{"compound": "Rb4PdZnSb2", "space_group": "C2/m", "method": "DFT-HSE06", "computed smallest direct gap [eV]": 1.71}
{"compound": "Be6B2O9", "space_group": "C2", "method": "DFT-r2SCAN", "formation enthalpy [eV/atom]": -2.8}
{"compound": "WPd8", "space_group": "I4/mmm", "method": "DFT-PBE", "formation enthalpy [eV/atom]": -0.1}
{"compound": "In2BrCl", "space_group": "Amm2", "method": "HSEsol", "computed band gap Eg [eV]": 1.2}
{"compound": "Hg2ScBr5", "space_group": "C2/m", "method": "DFT-HSE06", "computed band gap Eg [eV]": 2.9}
{"compound": "Rb3Ag2O4", "space_group": "Cmcm", "method": "DFT-r2SCAN", "volumetric mass density [g/cm³]": 4.81, "energy above the convex hull of competing phases [meV per atom]": -7, "E_coh per atom [eV/atom]": 3.04}
{"compound": "Ba4O2TeSe", "space_group": "P4mm", "method": "DFT-HSE06", "computed band gap Eg [eV]": 2.8}
{"compound": "Cs2ThI6", "space_group": "Fm-3m", "method": "DFT-HSE06", "computed band gap Eg [eV]": 3.8}
{"compound": "Lu3Pt5Al", "space_group": "P-62m", "system": "nonmagnetic calculation", "method": "DFT-PBE", "computed band gap Eg [eV]": 0.0}
{"compound": "Li4BeN2", "space_group": "Immm", "method": "DFT-r2SCAN", "B0 [GPa]": 55}
{"compound": "AgBeBO3", "space_group": "P2_1", "method": "r2SCAN+rVV10", "formation enthalpy [eV/atom]": -2.0}
{"compound": "ZnCr2O2Cl4", "space_group": "Cm", "method": "r2SCAN+rVV10", "volume [Å^3/atom]": 19}
{"compound": "Ba2FeAs2", "space_group": "Ibam", "method": "r2SCAN+rVV10", "remark": "the magnetic order is undecided", "magnetic moment per atom [Bohr magnetons per atom]": 0.0}
{"compound": "Fe4BP", "space_group": "P-6", "method": "DFT-r2SCAN", "site magnetic moment (max.) [Bohr magnetons]": 2.47, "μ0M [T]": 1.64, "abs(P(EF)) [%]": 59, "E(lowest non-FM order) − E(FM) [meV per magnetic atom]": 71}
{"compound": "MnV2O7", "space_group": "C2", "system": "element: H", "method": "DFT-r2SCAN", "average H binding energy at interstitial sites [eV/atom]": 0.99, "volume expansion upon H insertion [%]": 17.9, "inserted H per f.u.": 2, "energy above competing phases after full H insertion [meV per atom]": 21, "average binding energy per inserted H atom [eV]": 0.99}
{"compound": "Al2Ti2O7", "space_group": "Cm", "method": "DFT-r2SCAN", "computed band gap Eg [eV]": 3.2}
{"compound": "CuFeBr4", "space_group": "P-42c", "method": "DFT-r2SCAN", "volume [Å^3/atom]": 29}
{"compound": "Pt5AgP", "space_group": "P4/mmm", "method": "DFT-r2SCAN", "formation enthalpy [eV/atom]": -0.2}
{"compound": "BaLa3Fe4O12", "space_group": "Cm", "method": "r2SCAN+U", "formation enthalpy [eV/atom]": -2.7}
{"compound": "Pt2Te3", "space_group": "R-3", "method": "optB86b-vdW", "magnetic moment per atom [Bohr magnetons per atom]": 0.0}
{"compound": "RaCd2As2", "space_group": "P-3m1", "method": "DFT-HSE06", "magnetic moment per atom [Bohr magnetons per atom]": 0.0}
{"compound": "RbK2Mn2F7", "space_group": "I4/mmm", "method": "r2SCAN+U", "site magnetic moment (max.) [Bohr magnetons]": 4.22, "μ0M [T]": 0.00, "E(lowest non-FM order) − E(FM) [meV per magnetic atom]": -26}
{"compound": "Ba2MgCl6", "space_group": "P-31m", "method": "r2SCAN0", "magnetic moment per atom [Bohr magnetons per atom]": 0.0}
{"compound": "Ce3B2N4", "space_group": "Immm", "system": "no spin", "method": "DFT-r2SCAN", "B0 [GPa]": 164}
{"compound": "MnU2N2", "space_group": "I4/mmm", "method": "DFT-r2SCAN", "volumetric mass density [g/cm³]": 12.24, "E_coh per atom [eV/atom]": 5.92, "density of states at the Fermi level [per eV per atom]": 0.783}
{"compound": "RbLuMg2Se4", "space_group": "R-3m", "method": "r2SCAN+rVV10", "volume [Å^3/atom]": 28}
{"compound": "EuIrGe", "space_group": "Pnma", "method": "DFT-r2SCAN", "volumetric mass density [g/cm³]": 11.73, "energy above the convex hull of competing phases [meV per atom]": 18, "E_coh per atom [eV/atom]": 5.12, "density of states at the Fermi level [per eV per atom]": 1.05}
{"compound": "Cr3TeBr6F", "space_group": "P3m1", "method": "r2SCAN+rVV10", "volumetric mass density [g/cm³]": 4.73, "energy above the convex hull of competing phases [meV per atom]": 78, "E_coh per atom [eV/atom]": 3.29}
{"compound": "LuMoI2Cl4", "space_group": "Pmma", "method": "r2SCAN+U", "volume [Å^3/atom]": 35}
{"compound": "Rb2LiAlH6", "space_group": "P-3m1", "method": "DFT-r2SCAN", "volumetric mass density [g/cm³]": 2.41, "energy above the convex hull of competing phases [meV per atom]": -19, "E_coh per atom [eV/atom]": 2.43}
{"compound": "MnSb2F12", "space_group": "P-1", "method": "DFT-PBE", "computed band gap Eg [eV]": 1.9}
{"compound": "HgCd3Te4", "space_group": "P-43m", "method": "G0W0 with spin-orbit coupling", "computed band gap Eg [eV]": 1.0, "lab value": "Cd0.75Hg0.25Te (alloy, F-43m): optical gap 1.03 eV (film, electrodeposited, annealed at 300 C, optical absorption)"}